1. CuAl2 (copper dialuminide) (space group I4/mcm), self-supporting film (orientation (100), thickness 0.8 nm), ordered hydrogen adsorption at 3.5 atoms/nm² on the upper face of a slab of 8 atomic planes, each side ending in Al initially 1.09 Å from the Al plane beneath: DFT-r2SCAN adsorption height of H relative to the highest film atom 1.55 Å, closest contact distance from adsorbed hydrogen to any aluminum atom 1.59 Å